Computed values

YSc2InN4 (space group P2/m), shear strain of +3% between the [100] and [010] directions by PBEsol => lowest ω_opt(Γ) (< 0 if imaginary) 112.3 cm-1
strontium tungstate (space group I4_1/amd) by LDA (remark: doubtful: it includes the strain energy of another functional's geometry) => formation energy from the elements -2.89 eV/atom; vs measured: SrWO4 (tetragonal, I41/a): formation enthalpy = -1639.7 kJ/mol (298 K)
B12PbSn (space group P4/mmm), at 6 GPa by PW91 (remark: doubtful) => electron effective mass m* 0.26 m0
Tl4Ga4SSe7 (space group Pm), ε_biax = +2% in the (001) plane by HSE03 => calculated bandgap 0.00 eV
GaAlP2 (space group P3m1), P3m1 configuration, 50% heteroatomic pairs by PET-OMat-S (machine-learned potential) => atomic volume 20.9 Å3/atom
Ga5NAs4 (space group R3m) by GFN1-xTB (tight binding) => lowest ω_opt(Γ) (< 0 if imaginary) 34.60 cm-1
ScInAl4N6 (space group Cm) by PBEsol => unit-cell edge length a 5.631 Å, lattice parameter b 9.793 Å, c-axis lattice parameter 5.112 Å, theoretical density 4.144 g/cc, mean nearest-neighbour distance 1.933 Å, conventional unit cell angle β 90.14 degrees
GeSi2C2Sn (space group Imm2), +1% uniaxial strain along [010], other dimensions held by PBEsol => mean nearest-neighbour distance 2.050 Å, d_min(Ge–first shell) 2.472 Å, maximum distance from Ge to its first-shell neighbors 2.472 Å
SnCO4 (space group Cc) by SevenNet-l3i5 (machine-learned potential) (remark: without LO-TO splitting) => highest phonon wavenumber at q = 0 (without LO–TO splitting) 982 cm-1
Sc2Se2Te, free-standing 2D crystal, biaxial strain ε∥ = -0.75% by BLYP => calculated minimum direct band gap 1.077 eV
SnPb3Se3Te (space group Pm) by rVV10 => mean distance between the lead site and the 3 closest atoms 3.108 Å
LiMgAs (space group F-43m), under uniaxial strain of +1.5% in the [001] direction by PBE+D2 => atomic volume 19.3 Å3/atom
Pb4SSe3 (space group Pmm2) by PBE (remark: doubtful) => mh* (harmonic average over directions) 0.122 m0
CdHgS2 (space group Cm) by PBEsol => theoretical density 6.255 g/cc, mean nearest-neighbour distance 2.529 Å, unit-cell edge length a 21.47 Å, lattice parameter b 4.142 Å, c-axis lattice parameter 7.164 Å, conventional unit cell angle β 109.4 degrees
WRuO4 (space group P-42_1m) by PET-MAD-S 1.6 (machine-learned potential) => lowest ω_opt(Γ) (< 0 if imaginary) 125.2 cm-1
TlCuO (space group P4_322) by PBEsol => mh* (harmonic average over directions) 1.667 m0, elastic constant C11 52.98 GPa, elastic constant C12 49.40 GPa, elastic constant C13 43.57 GPa, elastic constant C33 40.33 GPa
Pb3STe2 (space group I4/mmm) by AM05 => calculated bandgap 0.23 eV
L12 Pt3Ga (space group Pm-3m) by CHGNet 0.3.0 (machine-learned potential) => modulus of rigidity (Hill average) 14.35 GPa, E_VRH 42.08 GPa, elastic constant C11 232.6 GPa, elastic constant C12 199.3 GPa, elastic constant C44 12.99 GPa, ν (Hill average) 0.467
molybdenum disulphide, free-standing 2D crystal, same cell size and shape as MoSe2 by PBE (remark: without LO-TO splitting) => highest phonon wavenumber at q = 0 (without LO–TO splitting) 436 cm-1
NbTiO4 (space group P4/mmm), under uniaxial strain of +0.8% in the [001] direction by PBEsol => mean density of states in a window of roughly ±0.2 eV centred on EF 0.625 states/eV per atom, spin polarisation in the vicinity of the Fermi level 91.99 %, maximum atom-resolved spin moment 0.377 μB, E_strain 0.989 meV/atom, longitudinal stress in uniaxial tension (+) or compression (−) 4.163 GPa
CoAgSn2 (space group Pmn2_1) by PBEsol (remark: doubtful: it includes the strain energy of another functional's geometry) => formation energy from the elements 0.06 eV/atom
CrFePtNi (space group Pmm2), ε_biax = +0.75% in the (100) plane by r2SCAN => maximum distance from Fe to its first-shell neighbors 2.842 Å, strain perpendicular to the (100) plane -0.443 %
TaVSe5 (space group I4mm), at a pressure of 6 GPa by PET-OMAD-S (machine-learned potential) => atomic volume 22.7 Å3/atom
SiGe (space group Imm2) by PBEsol => B0 82 GPa